Calculated properties

O6P2Ra (P-31m) by DFT (PBEsol) => formation energy -2.41 eV/atom
Pb4Rh2Au2CN (I4/mmm) by r2SCAN meta-GGA => formation energy 0.38 eV/atom
Ag2O6SnW (R3) by DFT-LDA (remark: doubtful: it includes the strain energy of another functional's geometry) => formation energy -1.52 eV/atom
TiMnPt2 (P4/mmm) by SCAN+rVV10 (remark: doubtful) => formation energy -1.03 eV/atom
C3Ge3PbZr5 (P3m1) by r2SCAN meta-GGA => formation energy -0.12 eV/atom
AlAs2In6P5 (Cm) by DFT-LDA (remark: doubtful: it includes the strain energy of another functional's geometry) => formation energy -0.25 eV/atom
BrPbSbSr (R3m) by RPA@r2SCAN => formation energy -1.22 eV/atom
Co4NiRh (P-6m2) by PET-OMat-S (machine-learned potential) => formation energy 0.03 eV/atom
Cu2GaInSe2Te2 (C2) by SevenNet-l3i5 (machine-learned potential) => formation energy -0.36 eV/atom
Ga4GeSb2Te (Fmm2), Fmm2 order by SevenNet-0+D3(BJ) (machine-learned potential) => formation energy -0.10 eV/atom
PtSiTa (F-43m) by MS-B86bl => formation energy -0.32 eV/atom
Au2CuIn (I4/mmm) by DFT (PBEsol) => formation energy -0.10 eV/atom
LiZnSeH (R-3m) by r2SCAN meta-GGA => formation energy -0.67 eV/atom
CuFe2Se4 (C2/m) by DFT (PBEsol) => formation energy -0.25 eV/atom
C4H9As7 (P21/m) by rVV10 => formation energy 0.25 eV/atom
Pt3PbSb2 (Cmcm) by SOGGA11 => formation energy -0.44 eV/atom
B19 TiPt (Pmma) by HSE06 hybrid DFT (remark: doubtful: it includes the strain energy of another functional's geometry) => formation energy -1.05 eV/atom
Sr3MgO (Pm-3m) by DFT (PBEsol) => formation energy -1.10 eV/atom
Hf2PtRu (Pmmm) by r2SCAN meta-GGA => formation energy -0.90 eV/atom
CoFe3Ni4 (I4/mmm) by MACE-MPA-0 (machine-learned potential) => formation energy -0.05 eV/atom
AgAlSe3Zn (Cm), Cm order with 57% unlike pairs by r2SCAN meta-GGA => formation energy -0.74 eV/atom
P4S3Te3 (Cm) by r2SCAN-L (remark: doubtful: it includes the strain energy of another functional's geometry) => formation energy 0.09 eV/atom
Al3Co3NbTa (P4mm) by SCAN (remark: doubtful: it includes the strain energy of another functional's geometry) => formation energy -0.20 eV/atom
Cu3In2Sn (Amm2) by SevenNet-0 (machine-learned potential) => formation energy 0.10 eV/atom